First-principles data

DFT (PBEsol) gives NiAl [Pm-3m] (under a constant hydrostatic tension of 2 GPa, in tension along [100], other stresses relaxed, stress and strain counted from the hydrostatic state) (remark: past the first instability in r2SCAN) a tensile Cauchy stress σ at a strain of 40% of 30.8 GPa, a tensile Cauchy stress σ at a strain of 42.5% of 33.1 GPa, a tensile Cauchy stress σ at a strain of 45% of 35.2 GPa, a tensile Cauchy stress σ at a strain of 47.5% of 36.9 GPa, a tensile Cauchy stress σ at a strain of 50% of 38.3 GPa and a tensile Cauchy stress σ at a strain of 52.5% of 39.3 GPa.

PBEsol ΔSCF on r2SCAN+rVV10 geometries gives a Cl atom (bonded to Ta, and to Mg of the surface; one of 4 alike) of intact adsorbed TaCl5 on clean MgO(100) surface (adsorbate coverage of 0.71 per nm²) (remark: not checked against measurements; a bond of the surface opens) a ΔBE Cl 2p3/2 vs. gaseous TaCl5 reference averaged over 5 Cl atoms bonded to Ta of -2.36 eV.

rev-vdW-DF2 gives the reaction Ru(CH2CHCHCH2)(PhEt)* + O* → Ru(CH2CHCHCH2)* + cyclo[C(CH2CH3)(O)CHCHCHCHCH]* on Ru(0001) (PhEt: ethylbenzene) (remark: this method puts whole depositions too far uphill; a bond is so stretched that an adsorbate may be little more than its pieces) a reaction energy relative to isolated adsorbed species, without coadsorbate interactions of 0.50 eV.

r2SCAN meta-GGA gives Sn on Hf's site next to interstitial Cu in monoclinic HfO2 [P21/c] (charge +1) a QTAIM charge of a single O atom 1.7 Å away from the defect centre of -1.32 e, an average partial charge from Bader analysis of 2 oxygen atoms 1.9 Å away from the defect center of -1.30 e, a QTAIM charge of a single O atom 2.3 Å away from the defect centre of -1.34 e, an average partial charge from Bader analysis of 2 oxygen atoms 2.9 Å away from the defect center of -1.29 e, a QTAIM charge of a single O atom 3.0 Å away from the defect centre of -1.34 e and a QTAIM charge of a single Hf atom 3.0 Å away from the defect centre of 2.64 e.

r2SCAN+rVV10 on rescaled r2SCAN geometries gives P interstitial migration in WC [P-6m2] (at the energy minimum P displaces one C atom and sits on its lattice site) (remark: not checked against measurements; the small cell strains the interstitial, raising its energy; the small cell strains the saddle, raising its energy; one hop wasn't confirmed by a DFT saddle, so a barrier may be higher) a migration barrier for 3D diffusion without ZPE correction of 4.48 eV and an activation energy for three-dimensional migration including r2SCAN zero-point energy of 4.48 eV.

rev-vdW-DF2//r2SCAN+rVV10 gives the etch step (*N)2SiF2 + COF2(g) → (*N)SiF3 + *N(COF) (COF2 breaking the Si-N back bond; once the site has reacted with 1 HF; the site also has a dative bond to *NH2) on β-Si3N4(0001) (F: 6.0 nm⁻², NH: 6.0 nm⁻²) (A_cell = 1.50 nm²) (remark: not checked against measurements) an energy change on adsorption of the intact reactant (negative if bound) of -0.22 eV and a product energy relative to the separated reactants of 0.35 eV.

r2SCAN meta-GGA predicts that dissolved Be in Ni3Si [Pm-3m] (chemical-potential range limited by precipitation of the pure elements or by vacancies forming spontaneously, without other compounds as competing phases) (remark: this method missed its lab check; this route is in doubt) has an equilibrium activation energy for diffusion by the Ni vacancy mechanism, relative to its most stable site (Ni-rich limit) of 2.97 eV and an activation energy for Ni-vacancy-mediated diffusion at equilibrium under Si-rich conditions, referenced to the most stable site of 2.07 eV.

HSE06 hybrid DFT predicts that a defect pair of the N interstitial and a N dopant on a C site (N_i–N_C) in 4H-SiC [P6_3mc] (most favourable atomic arrangement for each defect charge) (remark: not checked against measurements) has a relaxation volume in charge state +1 with the Fermi level at the valence band maximum of 8.1 Å3, a defect relaxation volume in charge state +1 at EF = E_CBM of 8.5 Å3, a rate of change of the formation energy with equibiaxial tensile strain in (001), charge +1, Fermi level at the top of the valence band of -286 meV/%, a lowest slope of formation energy vs. tensile strain among defect orientations, uniaxial stress along [100], charge +1, Fermi level at the valence band maximum of -169 meV/% and a formation energy change per unit tensile strain under [100] uniaxial stress, highest value over orientations, q = +1, EF at the valence band maximum of -2 meV/%.

DD-PBE0 on HSE06 geometries gives C on N's site next to Zn on Al's site in wurtzite AlN [P63mc] (charge -1, spin 1/2, about C3v symmetry, nucleus: Al with 4 N at 1.86 to 1.90 Å, 4.89 Å from the atom with the most spin, mean of 3 alike) a ²⁷Al nuclear quadrupole coupling constant (NQCC) of -1.75 MHz and a spin density integrated over the atom's Voronoi cell of 0.004 electrons.

r2SCAN on r2SCAN+rVV10 geometries predicts that a Mo atom (in C12H30MoN4; bonded to 4 N, and to W of the surface) of reacted Mo(NtBu)2(NMe2)2 (split into C10H24MoN3 (on W) and C2H6N (on W)) on bare W(110) (coverage 0.67 per nm²) (remark: other products may be lower) has a net Bader charge of the molybdenum atom in the ground state of 1.32 e, a QTAIM charge of Mo in the presence of the core hole, including the hole's charge of 0.92 e and a number of electrons gained by the adsorbate on core-hole formation from Bader analysis, which overestimates the charge transfer of 1.11.

r2SCAN with HSE06 band edges predicts that a Ti dopant on an Al site (TiAl) in luzonite Ga3AlAs4 (chemically ordered alloy, growth conditions giving the lowest formation energy, Δμ(Ti) = -2.13 eV, Δμ(Al) = -1.25 eV with respect to elemental Ti and Al) (remark: not checked against measurements) has a defect formation energy at the valence band maximum (q = +1) of 1.01 eV, a defect formation energy at the valence band maximum (q = 0) of 1.71 eV, a defect formation energy at the valence band maximum (q = -1) of 3.01 eV and an E_form (EF at midgap) of 1.71 eV.

HSE06 hybrid DFT gives N on As's site next to O on As's site in zinc-blende GaAs [F-43m] (charge 0, spin 1/2, about Cs symmetry, nucleus: As with 4 Ga at 2.45 to 2.48 Å, 5.65 Å from the atom with the most spin) (remark: this charge is never the stable one; the isotropic part lacks core polarization; in a test radical the isotropic part was over 25% off the all-electron value) a Fermi contact hyperfine constant of ⁷⁵As of 29.2 MHz and a ⁷⁵As dipolar hyperfine coupling A_dip (A∥ = A_iso + 2A_dip) of 5.45 MHz.

r2SCAN+rVV10//rev-vdW-DF2 gives the reaction Al(CH3CH(CH2)CH3)(acac)* → Al(CH3CH(CH2)CH3)* + acac* on Al/Cu-terminated θ-CuAl2(101) (acac: acetylacetonate) (remark: the same calculation in rev-vdW-DF2 missed its lab check) an activation barrier relative to the adsorbed reactant of 1.32 eV.

r2SCAN+rVV10 gives Ru(EtCp)2 adsorbed on bare β-Ga2O3(010) (not dissociated, surface concentration 0.73E14 cm-2) (remark: not checked against measurements; the surface is metastable, as it has a lower form) an adsorption energy E_ads (negative = exothermic) of -1.67 eV.

r2SCAN on r2SCAN+rVV10 geometries predicts that a surface Ge atom (bonded to 3 Ge, and to Zr of the adsorbate; 0.3 Å below the adsorbate-free surface's top heavy atom) beside intact adsorbed ZrCl4 on Ge(100)-p(2×2) (clean, buckled dimers) (adsorbate coverage of 0.78 per nm²) has a net Bader charge of the germanium atom in the ground state of -0.17 e and a QTAIM charge of Ge in the presence of the core hole, including the hole's charge of -0.46 e.

HSE06 hybrid DFT gives a Ga atom (bonded to 4 O at 1.79 to 1.88 Å; 3.1 Å from the defect's centre; 0.3 Å into the amorphous InGaZnO4 from the interface) at an O vacancy with added H (charge +3; 2.1 Å into the amorphous InGaZnO4 from the interface) in a stack of amorphous Al2O3 on amorphous InGaZnO4 (remark: one small model of the interface; includes a wider rearrangement of the stack; an unsure alignment; atoms move off their sites; the passivant doesn't stay bonded at the defect) a ground-state IAO charge of Ga of 1.13 e.